{"compound": "Ga16Co3Y4", "space_group": "P4/mmm", "method": "a learned potential, on slabs that it relaxed and DFT didn't", "mean surface energy γ of the equilibrium morphology (slabs relaxed by ML force field, not by DFT) [J/m²]": 1.50, "fractional contribution of the dominant facet family to the Wulff surface area, using MLFF-relaxed rather than DFT-relaxed slabs [%]": 21, "Wulff shape flatness (MLIP-relaxed slabs, no DFT relaxation)": 1.1, "elongation of the Wulff polyhedron based on surface slabs relaxed by a machine-learned force field instead of DFT": 1, "sphericity of the equilibrium crystal shape from slabs relaxed with a machine-learning potential rather than DFT": 0.97}
{"compound": "InY3N", "space_group": "Pm-3m", "method": "a learned potential, on slabs that it relaxed and DFT didn't", "mean surface energy γ of the equilibrium morphology (slabs relaxed by ML force field, not by DFT) [J/m²]": 1.47, "fractional contribution of the dominant facet family to the Wulff surface area, using MLFF-relaxed rather than DFT-relaxed slabs [%]": 53, "Wulff shape flatness (MLIP-relaxed slabs, no DFT relaxation)": 1, "elongation of the Wulff polyhedron based on surface slabs relaxed by a machine-learned force field instead of DFT": 1, "sphericity of the equilibrium crystal shape from slabs relaxed with a machine-learning potential rather than DFT": 0.94}